Calculated properties

Formula	System	Theory	Remark	Result
gaseous SnHCl3	name: trichlorohydridotin	G0W0@ωB97X-D3(BJ)//ωB97X-D3(BJ)	not checked against measurements	E_B of occupied level 2 (numbered from the HOMO, degenerate levels grouped) 12.6 eV; E_B of occupied level 3 (numbered from the HOMO, degenerate levels grouped) 14.0 eV; E_B of occupied level 4 (numbered from the HOMO, degenerate levels grouped) 14.2 eV; E_B of occupied level 5 (numbered from the HOMO, degenerate levels grouped) 17.7 eV; E_B of occupied level 6 (numbered from the HOMO, degenerate levels grouped) 25.1 eV; E_B of occupied level 7 (numbered from the HOMO, degenerate levels grouped) 26.0 eV
gaseous [LiCl]2	name: lithium chloride dimer	G0W0@ωB97X-D3(BJ)//ωB97X-D3(BJ)	not checked against measurements	E_B of occupied level 2 (numbered from the HOMO, degenerate levels grouped) 11.1 eV; E_B of occupied level 3 (numbered from the HOMO, degenerate levels grouped) 11.3 eV; E_B of occupied level 4 (numbered from the HOMO, degenerate levels grouped) 11.5 eV; E_B of occupied level 5 (numbered from the HOMO, degenerate levels grouped) 12.2 eV; E_B of occupied level 6 (numbered from the HOMO, degenerate levels grouped) 23.5 eV
gaseous In(CF3)3	name: tris(trifluoromethyl)indium	G0W0@ωB97X-D3(BJ)//ωB97X-D3(BJ)	not checked against measurements	E_B of occupied level 2 (numbered from the HOMO, degenerate levels grouped) 14.3 eV; E_B of occupied level 3 (numbered from the HOMO, degenerate levels grouped) 15.5 eV; E_B of occupied level 4 (numbered from the HOMO, degenerate levels grouped) 16.0 eV; E_B of occupied level 5 (numbered from the HOMO, degenerate levels grouped) 17.0 eV; E_B of occupied level 6 (numbered from the HOMO, degenerate levels grouped) 19.3 eV; E_B of occupied level 7 (numbered from the HOMO, degenerate levels grouped) 20.0 eV
gaseous Mg(NHMe)(NEtMe)	name: (ethylmethylamido)(methylamido)magnesium	G0W0@ωB97X-D3(BJ)//ωB97X-D3(BJ)	not checked against measurements	E_B of occupied level 2 (numbered from the HOMO, degenerate levels grouped) 8.1 eV; E_B of occupied level 3 (numbered from the HOMO, degenerate levels grouped) 10.6 eV; E_B of occupied level 4 (numbered from the HOMO, degenerate levels grouped) 11.4 eV; E_B of occupied level 5 (numbered from the HOMO, degenerate levels grouped) 12.3 eV; E_B of occupied level 6 (numbered from the HOMO, degenerate levels grouped) 12.7 eV; E_B of occupied level 7 (numbered from the HOMO, degenerate levels grouped) 13.5 eV
gaseous GaCl3(py)	name: trichloro(pyridine)gallium	G0W0@ωB97X-D3(BJ)//ωB97X-D3(BJ)	not checked against measurements	E_B of occupied level 2 (numbered from the HOMO, degenerate levels grouped) 11.1 eV; E_B of occupied level 3 (numbered from the HOMO, degenerate levels grouped) 11.3 eV; E_B of occupied level 4 (numbered from the HOMO, degenerate levels grouped) 11.4 eV; E_B of occupied level 5 (numbered from the HOMO, degenerate levels grouped) 12.0 eV; E_B of occupied level 6 (numbered from the HOMO, degenerate levels grouped) 12.6 eV; E_B of occupied level 7 (numbered from the HOMO, degenerate levels grouped) 12.8 eV
gaseous ZnMePh	name: methyl(phenyl)zinc	G0W0@ωB97X-D3(BJ)//ωB97X-D3(BJ)	not checked against measurements	E_B of occupied level 2 (numbered from the HOMO, degenerate levels grouped) 9.5 eV; E_B of occupied level 3 (numbered from the HOMO, degenerate levels grouped) 11.2 eV; E_B of occupied level 4 (numbered from the HOMO, degenerate levels grouped) 11.9 eV; E_B of occupied level 5 (numbered from the HOMO, degenerate levels grouped) 12.4 eV; E_B of occupied level 6 (numbered from the HOMO, degenerate levels grouped) 13.4 eV; E_B of occupied level 7 (numbered from the HOMO, degenerate levels grouped) 13.5 eV
gaseous GaEt3	name: triethylgallium (TEGa)	G0W0@ωB97X-D3(BJ)//ωB97X-D3(BJ)	not checked against measurements	E_B of occupied level 2 (numbered from the HOMO, degenerate levels grouped) 12.3 eV; E_B of occupied level 3 (numbered from the HOMO, degenerate levels grouped) 12.8 eV; E_B of occupied level 4 (numbered from the HOMO, degenerate levels grouped) 14.4 eV; E_B of occupied level 5 (numbered from the HOMO, degenerate levels grouped) 14.9 eV; E_B of occupied level 6 (numbered from the HOMO, degenerate levels grouped) 19.8 eV; E_B of occupied level 7 (numbered from the HOMO, degenerate levels grouped) 23.7 eV
gaseous CdF2	name: cadmium difluoride	G0W0@ωB97X-D3(BJ)//ωB97X-D3(BJ)	not checked against measurements	E_B of occupied level 2 (numbered from the HOMO, degenerate levels grouped) 13.9 eV; E_B of occupied level 3 (numbered from the HOMO, degenerate levels grouped) 19.9 eV; E_B of occupied level 4 (numbered from the HOMO, degenerate levels grouped) 34.6 eV
gaseous Sn(SH)2	name: bis(sulfanyl)tin	G0W0@ωB97X-D3(BJ)//ωB97X-D3(BJ)	not checked against measurements	E_B of occupied level 2 (numbered from the HOMO, degenerate levels grouped) 9.5 eV; E_B of occupied level 3 (numbered from the HOMO, degenerate levels grouped) 10.4 eV; E_B of occupied level 4 (numbered from the HOMO, degenerate levels grouped) 11.0 eV; E_B of occupied level 5 (numbered from the HOMO, degenerate levels grouped) 13.4 eV; E_B of occupied level 6 (numbered from the HOMO, degenerate levels grouped) 13.5 eV; E_B of occupied level 7 (numbered from the HOMO, degenerate levels grouped) 15.5 eV
gaseous GaH3(NMe3)	name: trihydrido(trimethylamine)gallium	G0W0@ωB97X-D3(BJ)//ωB97X-D3(BJ)	not checked against measurements	E_B of occupied level 2 (numbered from the HOMO, degenerate levels grouped) 10.7 eV; E_B of occupied level 3 (numbered from the HOMO, degenerate levels grouped) 13.9 eV; E_B of occupied level 4 (numbered from the HOMO, degenerate levels grouped) 14.2 eV; E_B of occupied level 5 (numbered from the HOMO, degenerate levels grouped) 14.2 eV; E_B of occupied level 6 (numbered from the HOMO, degenerate levels grouped) 15.0 eV; E_B of occupied level 7 (numbered from the HOMO, degenerate levels grouped) 16.9 eV
gaseous SbH2(OSiMe3)	name: dihydrido(trimethylsiloxo)antimony	G0W0@ωB97X-D3(BJ)//ωB97X-D3(BJ)	not checked against measurements	E_B of occupied level 2 (numbered from the HOMO, degenerate levels grouped) 10.3 eV; E_B of occupied level 3 (numbered from the HOMO, degenerate levels grouped) 10.5 eV; E_B of occupied level 4 (numbered from the HOMO, degenerate levels grouped) 11.6 eV; E_B of occupied level 5 (numbered from the HOMO, degenerate levels grouped) 12.4 eV; E_B of occupied level 6 (numbered from the HOMO, degenerate levels grouped) 12.9 eV; E_B of occupied level 7 (numbered from the HOMO, degenerate levels grouped) 13.1 eV
gaseous SbH(iPr)2	name: hydridodiisopropylantimony	G0W0@ωB97X-D3(BJ)//ωB97X-D3(BJ)	not checked against measurements	E_B of occupied level 2 (numbered from the HOMO, degenerate levels grouped) 9.6 eV; E_B of occupied level 3 (numbered from the HOMO, degenerate levels grouped) 10.7 eV; E_B of occupied level 4 (numbered from the HOMO, degenerate levels grouped) 12.3 eV; E_B of occupied level 5 (numbered from the HOMO, degenerate levels grouped) 13.8 eV; E_B of occupied level 6 (numbered from the HOMO, degenerate levels grouped) 14.1 eV; E_B of occupied level 7 (numbered from the HOMO, degenerate levels grouped) 14.5 eV
gaseous Sn(vinyl)2	name: divinyltin	G0W0@ωB97X-D3(BJ)//ωB97X-D3(BJ)	not checked against measurements	E_B of occupied level 2 (numbered from the HOMO, degenerate levels grouped) 10.0 eV; E_B of occupied level 3 (numbered from the HOMO, degenerate levels grouped) 10.4 eV; E_B of occupied level 4 (numbered from the HOMO, degenerate levels grouped) 13.2 eV; E_B of occupied level 5 (numbered from the HOMO, degenerate levels grouped) 13.6 eV; E_B of occupied level 6 (numbered from the HOMO, degenerate levels grouped) 14.7 eV; E_B of occupied level 7 (numbered from the HOMO, degenerate levels grouped) 15.6 eV
gaseous GaCl(NMe2)2	name: chlorobis(dimethylamido)gallium	G0W0@ωB97X-D3(BJ)//ωB97X-D3(BJ)	not checked against measurements	E_B of occupied level 2 (numbered from the HOMO, degenerate levels grouped) 9.0 eV; E_B of occupied level 3 (numbered from the HOMO, degenerate levels grouped) 11.2 eV; E_B of occupied level 4 (numbered from the HOMO, degenerate levels grouped) 11.6 eV; E_B of occupied level 5 (numbered from the HOMO, degenerate levels grouped) 11.8 eV; E_B of occupied level 6 (numbered from the HOMO, degenerate levels grouped) 12.0 eV; E_B of occupied level 7 (numbered from the HOMO, degenerate levels grouped) 13.2 eV
gaseous GaCl3(NMe3)	name: trichloro(trimethylamine)gallium	G0W0@ωB97X-D3(BJ)//ωB97X-D3(BJ)	not checked against measurements	E_B of occupied level 2 (numbered from the HOMO, degenerate levels grouped) 11.2 eV; E_B of occupied level 3 (numbered from the HOMO, degenerate levels grouped) 11.3 eV; E_B of occupied level 4 (numbered from the HOMO, degenerate levels grouped) 11.5 eV; E_B of occupied level 5 (numbered from the HOMO, degenerate levels grouped) 12.3 eV; E_B of occupied level 6 (numbered from the HOMO, degenerate levels grouped) 12.7 eV; E_B of occupied level 7 (numbered from the HOMO, degenerate levels grouped) 14.4 eV
gaseous AlCl2(OPh)	name: dichloro(phenoxo)aluminium	G0W0@ωB97X-D3(BJ)//ωB97X-D3(BJ)	not checked against measurements	E_B of occupied level 2 (numbered from the HOMO, degenerate levels grouped) 9.4 eV; E_B of occupied level 3 (numbered from the HOMO, degenerate levels grouped) 11.6 eV; E_B of occupied level 4 (numbered from the HOMO, degenerate levels grouped) 12.3 eV; E_B of occupied level 5 (numbered from the HOMO, degenerate levels grouped) 12.5 eV; E_B of occupied level 6 (numbered from the HOMO, degenerate levels grouped) 12.7 eV; E_B of occupied level 7 (numbered from the HOMO, degenerate levels grouped) 13.0 eV
gaseous SbMe2(NHMe)	name: dimethyl(methylamido)antimony	G0W0@ωB97X-D3(BJ)//ωB97X-D3(BJ)	not checked against measurements	E_B of occupied level 2 (numbered from the HOMO, degenerate levels grouped) 8.9 eV; E_B of occupied level 3 (numbered from the HOMO, degenerate levels grouped) 10.8 eV; E_B of occupied level 4 (numbered from the HOMO, degenerate levels grouped) 11.7 eV; E_B of occupied level 5 (numbered from the HOMO, degenerate levels grouped) 13.7 eV; E_B of occupied level 6 (numbered from the HOMO, degenerate levels grouped) 13.9 eV; E_B of occupied level 7 (numbered from the HOMO, degenerate levels grouped) 14.3 eV